1T-HfS2, barium atom occupying a hafnium lattice site by DD-RSH-CAM (remark: a lower state may be missing) => lowest stable charge -2 e
(0001) surface of β-Si3N4 bearing 6.0 NH2 and 6.0 NH per square nanometer, band of the symmetric Si-N stretch of NH bonded to two Si (mixed with the rock of CH3 bonded to Si; symmetric Si-C stretch of CH3 bonded to Si; one mode per cell) at the reacting site after the step N-H* + SiMe3Cl → N-SiMe2Cl* + CH4, 1.5 nm² cell by DFT-PBEsol (remark: not checked against measurements; the product may have lower forms; less sure, as it couples to atoms that were held; rough, from few k-points) => infrared intensity (per cell, summed over both in-plane directions) 160 km/mol
hydroxylated monoclinic HfO2 (001) facet with 7.6 μ-OH groups per nm², surface O atom (bonded to 2 Hf, and to Si of the adsorbate; 0.7 Å below the adsorbate-free surface's top heavy atom; one of 2 alike) beside the adsorbed product of the step O-H* + Si2Cl6 → O-Si(SiCl3)Cl2* + HCl (SiCl3 = trichlorosilyl), coverage 0.95 per nm² by PBEsol ΔSCF on r2SCAN+rVV10 geometries (remark: its lab check passed, but had no case like this; the product may have lower forms) => core-level O 1s binding energy (from the vacuum level of the adsorbate-free surface, calibrated to one measured line) 535.61 eV, core-level O 1s binding-energy shift (relative to the substrate's own line) 0.21 eV
amorphous In-Zn oxide (In:Zn = 1:1), Zn atom (neighbours O at 1.87, 1.87 and 1.93 Å; nearest metal In at 3.04 Å; 2.4 Å from the defect) at an O vacancy (charge +2; the missing O was bonded to 2 In and 2 Zn; nearest metals Zn at 2.4 Å, In at 2.5 Å, Zn at 2.7 Å, In at 2.8 Å and Zn at 2.9 Å) by HSE06 on r2SCAN geometries (remark: such values missed their lab check; a learned potential made the glass) => quadrupole coupling C_Q of ⁶⁷Zn 55.5 MHz, field-gradient asymmetry η 0.23